Calculated properties

When SbN2Te2 (space group C2/m) is calculated with r2SCAN+rVV10, the CIELAB lightness L* is 66, the redness (a*) is -9, the b* is -11 and the CIELAB chroma C* is 14.
We ran r²SCAN on Y5Sn3P (space group P63/mcm) and found that its CIELAB lightness L* is 75, its redness (a*) is 0.00, its b* is 3 and its CIELAB chroma C* is 3.
We ran r²SCAN on Sc8P3Te4S (space group R-3m) and found that its CIELAB lightness L* is 63, its redness (a*) is 4, its b* is 4 and its CIELAB chroma C* is 6.
When Mo2Ni5Pt2 (space group C2/m) is calculated with r²SCAN, the CIELAB lightness L* is 86, the redness (a*) is -1, the b* is 1 and the CIELAB chroma C* is 1.
When YPdPt2Ge2 (space group P-3m1) is calculated with r²SCAN, the CIELAB lightness L* is 79, the redness (a*) is 3, the b* is 15 and the CIELAB chroma C* is 15.
When YAuAl4 (space group Cmcm) is calculated with r²SCAN, the CIELAB lightness L* is 83, the redness (a*) is 1, the b* is -1 and the CIELAB chroma C* is 1.
When Pt2CuGe (space group Cmcm) is calculated with r²SCAN, the CIELAB lightness L* is 81, the redness (a*) is -1, the b* is 6 and the CIELAB chroma C* is 6.
When SrCu4AsP2 (space group P4/mmm) is calculated with r²SCAN, the CIELAB lightness L* is 66, the redness (a*) is 0.00, the b* is -8 and the CIELAB chroma C* is 8.
We ran r²SCAN on Sc2InSn2 (space group P4/mbm) and found that its CIELAB lightness L* is 80, its redness (a*) is -2, its b* is 2 and its CIELAB chroma C* is 3.
When ScMgPdSn (space group F-43m) is calculated with r²SCAN, the CIELAB lightness L* is 68, the redness (a*) is 12, the b* is -6 and the CIELAB chroma C* is 14.
When YPt6Cu6 (space group Immm) is calculated with r²SCAN, the CIELAB lightness L* is 82, the redness (a*) is 0.00, the b* is 3 and the CIELAB chroma C* is 3.
We ran r²SCAN on Li4PdCd (space group Cmcm) and found that its CIELAB lightness L* is 89, its redness (a*) is 1, its b* is 13 and its CIELAB chroma C* is 13.
We ran r²SCAN on Pd6Au5Zn (space group Cmmm) and found that its CIELAB lightness L* is 82, its redness (a*) is 1, its b* is 7 and its CIELAB chroma C* is 7.
We ran r²SCAN on Y8CP3S3 (space group R-3m) and found that its CIELAB lightness L* is 53, its redness (a*) is -4, its b* is -7 and its CIELAB chroma C* is 8.
When LaAu6In2 (space group Immm) is calculated with r²SCAN, the CIELAB lightness L* is 84, the redness (a*) is 0.00, the b* is 3 and the CIELAB chroma C* is 3.
When Ca3Mg4Zn4 (space group Immm) is calculated with r²SCAN, the CIELAB lightness L* is 89, the redness (a*) is -3, the b* is 0.00 and the CIELAB chroma C* is 3.
When Sc2MgHfRh4 (space group R-3m) is calculated with r²SCAN, the CIELAB lightness L* is 73, the redness (a*) is 6, the b* is 14 and the CIELAB chroma C* is 16.
When La4YAg5 (space group P4/mmm) is calculated with r²SCAN, the CIELAB lightness L* is 75, the redness (a*) is -2, the b* is 2 and the CIELAB chroma C* is 3.
We ran r²SCAN on Y4Au3Al (space group Pmm2) and found that its CIELAB lightness L* is 80, its redness (a*) is -1, its b* is 12 and its CIELAB chroma C* is 12.
When YSc2P3 (space group P-3m1) is calculated with r²SCAN, the CIELAB lightness L* is 69, the redness (a*) is 0.00, the b* is 1 and the CIELAB chroma C* is 1.
We ran r²SCAN on Sr2LaAg2 (space group P4/mbm) and found that its CIELAB lightness L* is 81, its redness (a*) is -3, its b* is 5 and its CIELAB chroma C* is 6.
We ran r²SCAN on Pd8AuBi2 (space group C2/m) and found that its CIELAB lightness L* is 82, its redness (a*) is 0.00, its b* is 3 and its CIELAB chroma C* is 3.
When Sc4Pd2Cu3 (space group C2/m) is calculated with r²SCAN, the CIELAB lightness L* is 71, the redness (a*) is 9, the b* is 6 and the CIELAB chroma C* is 11.
When GaSn2Sb (space group I-42d) is calculated with r2SCAN+rVV10, the CIELAB lightness L* is 73, the redness (a*) is -1, the b* is -3 and the CIELAB chroma C* is 3.
When La2MgNi4Ga3 (space group P-4m2) is calculated with r²SCAN, the CIELAB lightness L* is 81, the redness (a*) is 1, the b* is 6 and the CIELAB chroma C* is 6.
We ran r²SCAN on CaRhPdGe2 (space group I-4m2) and found that its CIELAB lightness L* is 75, its redness (a*) is -1, its b* is 12 and its CIELAB chroma C* is 12.
We ran r²SCAN on TiNbIn2 (space group P4/mmm) and found that its CIELAB lightness L* is 74, its redness (a*) is 1, its b* is 4 and its CIELAB chroma C* is 4.
When Ru3Rh5 (space group Pmm2) is calculated with r²SCAN, the CIELAB lightness L* is 89, the redness (a*) is 0.00, the b* is 0.00 and the CIELAB chroma C* is 0.00.
We ran r²SCAN on ScRhCuZn (space group I-4m2) and found that its CIELAB lightness L* is 76, its redness (a*) is -3, its b* is 1 and its CIELAB chroma C* is 3.
We ran r²SCAN on YPtCuGa2 (space group P4/nmm) and found that its CIELAB lightness L* is 81, its redness (a*) is -1, its b* is 16 and its CIELAB chroma C* is 16.
We ran r²SCAN on Sr3Au2Al4 (space group C2/m) and found that its CIELAB lightness L* is 83, its redness (a*) is -3, its b* is 26 and its CIELAB chroma C* is 26.
We ran r²SCAN on CaMgPtGa2 (space group Imm2) and found that its CIELAB lightness L* is 83, its redness (a*) is -2, its b* is 6 and its CIELAB chroma C* is 6.